GGA-PBE run on ordered AlP0.75As0.25(010) surface [Cm], 9.8 Å film (remark: doubtful: it includes the strain energy of another functional's geometry) finished: surface energy = 0.87 J/m²
GGA-PBEsol run on HfNiSi [F-43m], (110) surface, 10.1 Å film finished: surface energy = 2.55 J/m²
GGA-PBE run on ordered In0.8Ga0.2As0.4Sb0.6(11-20) surface [R3m], 6.8 Å film finished: surface energy = 0.35 J/m²
GGA-PBEsol run on In2GaAs3 [Imm2], (100) surface, 8.4 Å film finished: surface energy = 0.56 J/m²
GGA-PBE run on MnP-type nickel monosilicide(100) surface [Pnma], 10.4 Å film finished: surface energy = 2.08 J/m²
GGA-PBEsol run on β-gallium oxide(100) surface [C2/m], 17.9 Å film finished: surface energy = 0.60 J/m²
PET-OMat-S (machine-learned potential) run on bcc iron(001) surface [Im-3m], 4.3 Å film finished: surface energy = 2.62 J/m² [measured: Fe (Im-3m): mean surface energy = 2.17 J/m²]
PET-OMat-S+D3(BJ) (machine-learned potential) run on BeZnSTe [R3m], (11-20) surface, 3.9 Å film finished: surface energy = 0.21 J/m²
LDA run on TiNbRu2(110) surface [P4/mmm], 8.6 Å film (remark: doubtful: it includes the strain energy of another functional's geometry) finished: surface energy = 2.70 J/m²
LDA run on B1 scandium nitride(110) surface, 15.8 Å film (remark: doubtful: it includes the strain energy of another functional's geometry) finished: surface energy = 3.09 J/m²
LDA run on NaYAsBr(11-20) surface [R3m], 4.1 Å film finished: surface energy = 0.70 J/m²
GGA-PBEsol run on TiPtSi2(010) surface [P2_1/m], 7.4 Å film finished: surface energy = 1.93 J/m²
r²SCAN+rVV10 run on ordered In0.75Al0.25P(010) surface [Cm], 4.1 Å film (remark: doubtful: it includes the strain energy of another functional's geometry) finished: surface energy = 0.73 J/m²
MACE-MPA-0 (machine-learned potential) run on ordered HgS0.5Te0.5(11-20) surface [P3m1], 6.6 Å film finished: surface energy = 0.07 J/m²
PBE+D3 run on chalcopyrite copper indium diselenide(110) surface, 4.2 Å film (remark: doubtful: it includes the strain energy of another functional's geometry) finished: surface energy = 0.50 J/m²
LDA run on CdHfO3 [C2/m], (001) surface, 21.2 Å film (remark: doubtful: it includes the strain energy of another functional's geometry) finished: surface energy = 1.15 J/m²
GGA-PBE run on ordered W0.75Mo0.25(0001) surface [R-3m], 3.7 Å film finished: surface energy = 3.37 J/m²
GGA-PBEsol run on PtNiGe2(010) surface [P2_1/m], 5.4 Å film finished: surface energy = 1.52 J/m²
GGA-PBE run on ordered PdGe0.5Si0.5(100) surface [Pmn2_1], 3.4 Å film (remark: doubtful: it includes the strain energy of another functional's geometry) finished: surface energy = 1.15 J/m²
PET-MAD-S 1.6 (machine-learned potential) run on bcc tantalum(001) surface, 16.4 Å film finished: surface energy = 2.80 J/m² [measured: Ta (Im-3m): mean surface energy = 2.5 J/m² (at the melting point)]
revPBE run on Sb4S3Te3 [C2/m], (010) surface, 8.1 Å film (remark: doubtful: it includes the strain energy of another functional's geometry) finished: surface energy = 0.18 J/m²
GGA-PBE run on ordered ZnSe0.8Te0.2(100) surface [I-4m2], 6.2 Å film finished: surface energy = 0.31 J/m²
GGA-PBE run on dicalcium nitride(11-20) surface [R-3m], 7.2 Å film finished: surface energy = 0.77 J/m²
SevenNet-0 (machine-learned potential) run on orthorhombic perovskite magnesium metagermanate(100) surface, 10.3 Å film finished: surface energy = 1.11 J/m²
PBEsol+D3 run on Ga3P2As(11-20) surface [P3m1], 3.9 Å film (remark: doubtful: it includes the strain energy of another functional's geometry) finished: surface energy = 0.80 J/m²
GGA-PBE run on RuCoCuAl3(010) surface [Amm2], 4.1 Å film finished: surface energy = 1.83 J/m²
EAM (force field) run on NiFe(001) surface [Pmma], 12.9 Å film (remark: doubtful) finished: surface energy = 1.65 J/m²
r²SCAN+rVV10 run on rock salt zirconium nitride(001) surface, 13.7 Å film (remark: doubtful: it includes the strain energy of another functional's geometry) finished: surface energy = 1.84 J/m²
MACE-MPA-0 (machine-learned potential) run on α-Ta2C [P-3m1], (10-10) surface, 10.7 Å film finished: surface energy = 3.20 J/m²
PET-OMAD-S (machine-learned potential) run on ordered In0.5Ga0.25Al0.25As(010) surface [Cm], 8.4 Å film finished: surface energy = 0.59 J/m²
rSCAN run on barium monosilicide(001) surface [Cmcm], 22.5 Å film (remark: doubtful: it includes the strain energy of another functional's geometry) finished: surface energy = 0.47 J/m²
LDA run on ordered Hf0.5Zr0.5N(110) surface [P4/mmm], 6.8 Å film (remark: doubtful: it includes the strain energy of another functional's geometry) finished: surface energy = 1.92 J/m²